Crystal  Space group  Case  Theory  Remark  Result
CoNi$_{7}$Ge$_{4}$  Pm  Cu$_\text{Ni}$ defect (site 2 of 7), sublattice concentration 1/14  BEEF-vdW  -  electronic DOS in a window of about ±0.4 eV centered on the Fermi energy 0.494 states/eV per atom
Mg2Pt4AlGa3  Fmm2  -  DFT (r2SCAN)  -  electronic DOS in a window of about ±0.4 eV centered on the Fermi energy 0.337 states/eV per atom; alloy formation enthalpy from the Pmmn parent compounds MgPt$_{2}$Ga$_{2}$ and MgPt$_{2}$Al$_{2}$ -0.013 meV per atom
Mg4La2PtCu  Amm2  (010) surface, 4.3 Å film  DFT-PBEsol  -  surface energy γ 0.97 J/m2
Ba$_{2}$YPdO$_{6}$  Fm$\bar{3}$m  Ba$_\text{i}^{0}$ defect, 40 atoms/cell  vdW-DF-cx  -  electronic DOS in a window of about ±0.4 eV centered on the Fermi energy 0.599 states/eV per atom
Sr2Nb2O7  C2/m  neutral Sr vacancy, 33-atom cell  DD-r2SCANH  -  theoretical E$_{LUMO}$ − E$_{HOMO}$ 4.577 eV; total spin moment per cell 2 μB; max. atomic spin moment m$_{s}$ 0.853 μB
In4GaAs2Sb3  I-4m2  neutral Ga-on-In antisite (next to 4 Sb), 30-atom cell, from the pure elements  DFT (r2SCAN)  -  formation energy -0.01 eV
W$_{5}$Ag  -  (010) film, ≈14-Å-thick layer, film plane {100} in the underlying cubic frame  DFT (r2SCAN)  -  electronic DOS in a window of about ±0.2 eV centered on the Fermi energy 0.931 states/eV per atom
Ba$_{2}$Rh(11$\bar{2}$0) surface  P$\bar{3}$m1  8.8 Å thick film  BEEF-vdW  doubtful  electronic DOS in a window of about ±0.2 eV centered on the Fermi energy 0.961 states/eV per atom
CdZnTe2  R3m  Al substituting for Zn, 1 in 7  hybrid DFT (HSE06)  doubtful: it includes the strain energy of another functional's geometry  substitutional energy 1.42 eV
AuCuSi$_{2}$  P2/m  -  DFT-PBEsol  -  electronic DOS in a window of about ±0.4 eV centered on the Fermi energy 0.166 states/eV per atom
MgRuNiGa(110) surface  F$\bar{4}$3m  6.3 Å thick film  r2SCAN+rVV10  -  theoretical E$_{gap}$ 0.00 eV
SrAl2Te4  Cccm  Ge substituting for Al, 1 in 8  r2SCAN+D3(BJ)-ATM  doubtful: it includes the strain energy of another functional's geometry  substitutional energy 1.77 eV